First-principles data

TiCr5Se6 (space group P-31m, no. 162) / r2SCAN (remark: doubtful) / formation energy per atom -0.76 eV per atom
SnGe2SiO8 (space group Immm) / TM / formation energy per atom -2.00 eV per atom
Mg6RhIn2 (space group P-62m, no. 189) / vdW-DF-cx / formation energy per atom -0.22 eV per atom
In3P2As (space group P-3m1, no. 164) / PBEsol / formation energy per atom -0.04 eV per atom